Calculated properties

rhombohedral Zr5C4O [R-3m]
functional: HSE06 hybrid DFT
calculated bandgap energy: 0.0 eV

orthorhombic ZrHf2N [Cmmm]
functional: SCAN
density of states within about 0.2 eV of the Fermi energy: 0.405 states/eV per atom
mean Fermi velocity ⟨v_F⟩: 4.406 10⁵ m/s

Ti2Co2In [P4/mbm]
functional: r2SCAN meta-GGA
V/N: 14 Å3/atom

RbTaCl6 [Cmme], at 2.5 GPa
functional: rVV10
V/N: 25 Å3/atom

monoclinic NbTi2SiGe5 [C2]
functional: HSE06 hybrid DFT
formation energy: -0.5 eV/atom

rhombohedral MoW4Ta2 [R-3m], -1.2% uniaxial strain parallel to [0001]
functional: EAM (force field)
E(ε) − E(0): 2.490 meV atom⁻¹
stress along the uniaxial loading direction (positive for tension): -4.119 GPa

cubic Zn3BeSe4 [P-43m], +1.5% uniaxial strain parallel to [001]
functional: r2SCAN meta-GGA
V/N: 21 Å3/atom

tetragonal Ag2Mg3P2S [P4/mmm]
functional: WC
density of states within about 0.2 eV of the Fermi energy: 0.365 states/eV per atom

TiZrPtS6 [P3m1], at 2 GPa
functional: r²SCAN+D3(BJ)
volumetric strain: -4.599 %

orthorhombic Ag2BaSiO3Se [Cmm2], +2% biaxial strain in (100), no Poisson relaxation
functional: r2SCAN meta-GGA
remark: doubtful
hole effective mass (harmonic mean over directions): 1.256 m_e

orthorhombic MoW5Ta6 [Immm]
functional: SOGGA11
V/N: 17 Å3/atom

monoclinic PNO2F6 [C2/m], +2% isotropic strain within the (001) plane
functional: r²SCAN+D3(BJ)
⟨σ_∥⟩ (tension positive): 0.731 GPa